r2SCAN+rVV10 run on Y3O3SeF (R-3m), (0001) surface finished: depth of the valence band maximum below the vacuum level in semilocal DFT = 4.71 eV, CBM depth below vacuum (semi-local functional) = 2.10 eV
r2SCAN+rVV10 run on ordered Ga1.5Al0.5O3(010) (Pna21) finished: depth of the valence band maximum below the vacuum level in semilocal DFT = 8.11 eV, CBM depth below vacuum (semi-local functional) = 4.44 eV
r2SCAN+rVV10 run on thallium magnesium trifluoride fluoroperovskite(100) finished: depth of the valence band maximum below the vacuum level in semilocal DFT = 6.10 eV, CBM depth below vacuum (semi-local functional) = 1.53 eV
r2SCAN+rVV10 run on LiCdZnInS4(001) (P2/m) finished: depth of the valence band maximum below the vacuum level in semilocal DFT = 6.80 eV, CBM depth below vacuum (semi-local functional) = 4.84 eV
r2SCAN+rVV10 run on MgInF3(100) (Pm-3m) (remark: about 0.3 eV less on a face of like energy) finished: depth of the valence band maximum below the vacuum level in semilocal DFT = 5.35 eV, CBM depth below vacuum (semi-local functional) = 2.29 eV
r2SCAN+rVV10 run on rubidium perchlorate (RbClO4) (P6222), (10-10)-oriented surface finished: depth of the valence band maximum below the vacuum level in semilocal DFT = 7.63 eV, CBM depth below vacuum (semi-local functional) = 1.30 eV
r2SCAN+rVV10 run on thallic chloride (TlCl3) (R-3c), (11-26)-oriented surface finished: depth of the valence band maximum below the vacuum level in semilocal DFT = 8.28 eV, CBM depth below vacuum (semi-local functional) = 6.98 eV
r2SCAN+rVV10 run on LiMgGaO3(010) (Cmc21), atoms: as cut finished: depth of the valence band maximum below the vacuum level in semilocal DFT = 5.79 eV, CBM depth below vacuum (semi-local functional) = 2.35 eV
r2SCAN+rVV10 run on Li3Ba3LaSm2O9 (C2221), (110) surface (remark: 4f levels left out) finished: depth of the valence band maximum below the vacuum level in semilocal DFT = 3.89 eV, CBM depth below vacuum (semi-local functional) = 0.46 eV
r2SCAN+U+rVV10 run on Mn(SeO3)(SeO4) (P-3), (0001)-oriented surface (remark: edges about 3.5 eV higher on a face of like energy) finished: depth of the valence band maximum below the vacuum level in semilocal DFT = 9.51 eV, CBM depth below vacuum (semi-local functional) = 7.86 eV
DFT (r2SCAN) run on LiTlBa2Mg4W2O8(PO4)4 (C2), (001) surface finished: depth of the valence band maximum below the vacuum level in semilocal DFT = 9.71 eV, CBM depth below vacuum (semi-local functional) = 6.86 eV
r2SCAN+rVV10 run on mercury gallium sulfide (HgGa2S4) (I-4), (100)-oriented surface (remark: about 0.4 eV less on a face of like energy) finished: depth of the valence band maximum below the vacuum level in semilocal DFT = 7.05 eV, CBM depth below vacuum (semi-local functional) = 4.90 eV